First-principles data

Crystal  Symmetry  System  Method  Remark  Result
orthorhombic NbHf3CN2  Imm2  (010) facet, thickness t = 4.5 Å  PET-MAD-S 1.6 (machine-learned potential)  -  surface energy γ 1.87 J/m^2
monoclinic ordered Sn0.5Ge0.5Se  P21/c  nanosheet, 1 monolayer  rVV10  doubtful: it relaxed to a cell whose proportions differ from the given one's by over 8%  cleavage energy E_cl 0.52 J/m^2
V5B6  Cmmm  Fe substituting for V (site 2 of 3), 1 in 20  DFT (r2SCAN)  -  lattice parameter a 2.963 Å; cell parameter along the b axis 21.12 Å; c-axis length 3.027 Å; ⟨d⟩ from the doped site to its 7 NNs 2.219 Å; relative change in volume per atom -0.257 %
Al3B2As5  I-4m2  (100) surface, 3.7 Å film  DFT (LDA)  -  IP 5.24 eV
orthorhombic ordered W0.25Mo0.75S0.5Te1.5  Pmm2  neutral S-on-Te antisite (site 1 of 3), supercell of 24 atoms  r2SCAN+rVV10  -  average outward movement of the atoms coordinating the defect site -0.071 Å; maximum displacement of a host atom from its unrelaxed position 0.105 Å
orthorhombic Pd5Ir3  Cmmm  -  DFT (PBEsol)  -  atomic volume 14.3 Å^3/atom
orthorhombic Al6NiRhCo4  Imm2  -  PET-OMat-S (machine-learned potential)  -  E_f -0.67 eV per atom
orthorhombic ZrZn2Ge2  Cmcm  (001) facet, thickness t = 9.5 Å  hybrid DFT (HSE06)  -  work function φ 4.50 eV
monoclinic Ni2Ti3Zr2  C2/m  Ag replacing Ni, 1-in-8 replacement  DFT (r2SCAN)  -  energy of substitution 1.51 eV
TaNbCN  P3m1  -  DFT (r2SCAN)  -  density of states within about 0.2 eV of the Fermi energy 0.495 states/eV per atom; mean Fermi velocity ⟨v_F⟩ 3.881 10⁵ m/s
trigonal Ga3In3As2Sb4  P3m1  neutral As-on-In antisite (site 3 of 3), 36 atoms per supercell, pure elements as reference  MS-PBEl  doubtful: it includes the strain energy of another functional's geometry  defect formation energy 1.52 eV
triclinic AuCu3Ni2Pt6Co4  P1  -  MACE-MPA-0 (machine-learned potential)  -  atomic volume 13.6 Å^3/atom
tetragonal Ir2BaBP  I4mm  neutral B-on-P antisite, 25 atoms per supercell, pure elements as reference  r2SCAN+SOC  doubtful: it includes the strain energy of another functional's geometry  defect formation energy 1.02 eV
trigonal Nb2SrBa3O9  P-3m1  Rb replacing Ba (12-fold site), 1-in-9 replacement  DSH  -  calculated width of the largest electronic gap close to E_F 4.159 eV; net magnetic moment of the simulation cell (spin only) 1 μB; maximum spin magnetic moment on a single atom 0.216 μB
trigonal ZnHg2Mg3Te6  P3m1  Ca replacing Mg (site 3 of 3), 1-in-9 replacement  DFT (r2SCAN)  -  lattice parameter a 4.580 Å; c-axis length 22.46 Å; ⟨d⟩ from the doped site to its 4 NNs 3.019 Å; relative change in volume per atom 1.602 %
monoclinic Rh2SrAs2  P21/c  (001) facet, thickness t = 16.7 Å  DFT (r2SCAN)  -  surface energy γ 0.94 J/m^2
hexagonal AlZn2Y3Mg3  P-62m  -  PET-OMat-S (machine-learned potential)  doubtful: it relaxed to a cell whose proportions differ from the given one's by over 8%  shear modulus (VRH average) 24.76 GPa; Young's modulus E in the Hill approximation 64.55 GPa; elastic modulus C11 75.29 GPa; elastic modulus C12 34.81 GPa; elastic modulus C13 50.11 GPa; elastic modulus C33 76.23 GPa
trigonal Zn3Cu2Ni  P-3m1  -  DFT (r2SCAN)  -  lattice parameter a 4.106 Å; c-axis length 9.977 Å
Pt5GaP  P4/mmm  neutral Ga vacancy, 28-atom cell  r2SCAN+SOC  -  density of states within about 0.4 eV of the Fermi energy 0.420 states/eV per atom
trigonal In2Hf6N  P-3m1  (0001) facet, thickness t = 20.4 Å  DFT (r2SCAN)  -  calculated bandgap energy 0.00 eV
rhombohedral WMn3O6  R-3  Ta replacing W (site 1 of 2), 1-in-4 replacement  DFT (PBEsol)  not the ground state  n(589 nm) 2.026; n(193 nm) 2.069
rhombohedral Ni4Pt3  R-3m  Ir replacing Pt (next to 3 Ni and 9 Pt), doped with 16.7% iridium  SOGGA  -  density of states within about 0.4 eV of the Fermi energy 1.534 states/eV per atom; DOS spin polarization near E_F -41.55 %; net magnetic moment of the simulation cell (spin only) 5.582 μB; maximum spin magnetic moment on a single atom 0.707 μB
L21 Co2TiGe  -  (110) facet, thickness t = 4.1 Å  DFT (r2SCAN)  doubtful  net spin moment 0.24 μ_B/atom
hexagonal BaLiP  P63/mmc  neutral missing P atom, supercell of 24 atoms  hybrid DFT (HSE06)  -  calculated width of the largest electronic gap close to E_F 0.727 eV; calculated electronic gap between occupied and empty levels 0.000 eV
Co2Cu2Al  R-3m  Si substituting for Al, 1 in 7  DFT (r2SCAN)  doubtful: a missing or small moment may come from starting with too little spin, or none  density of states within about 0.4 eV of the Fermi energy 0.791 states/eV per atom
tetragonal Ru3HfSc2  P4/mmm  -  DFT (r2SCAN)  -  lattice parameter a 3.206 Å; c-axis length 9.611 Å; crystal density 9.609 g/cm³; average nearest-neighbour interatomic distance 2.761 Å; shortest interatomic distance 2.759 Å
NiCu3  R-3m  Au substituting for Cu (site 3 of 4), 16.7% Au  DFT (r2SCAN)  -  density of states within about 0.4 eV of the Fermi energy 0.655 states/eV per atom
orthorhombic CuMn2V6Ti6  Fmmm  -  BEEF-vdW  doubtful: it includes the strain energy of another functional's geometry  enthalpy of mixing ΔH_mix from the I4/mmm end members Ti2V2Mn and Ti2V2Cu 4.267 meV/atom
orthorhombic SnMgO2  Aem2  neutral O self-interstitial, supercell of 32 atoms  RS-DDH  -  calculated electronic gap between occupied and empty levels 1.037 eV
trigonal Cu2Fe2Zr3P4  P-3m1  Hf replacing Zr (next to 6 Cu and 6 P), 1-in-9 replacement  vdW-DF-cx  -  density of states within about 0.4 eV of the Fermi energy 0.491 states/eV per atom
tetragonal Sn4GaAg3Ba2  P-4m2  -  hybrid DFT (HSE06)  -  density of states within about 0.4 eV of the Fermi energy 0.333 states/eV per atom
cubic AlCu2Ti  Fm-3m  Ga replacing Ti, doped with 12.5% gallium  DFT (r2SCAN)  -  lattice parameter a 5.981 Å; ⟨d⟩ from the doped site to its 8 NNs 2.525 Å; relative change in volume per atom 0.040 %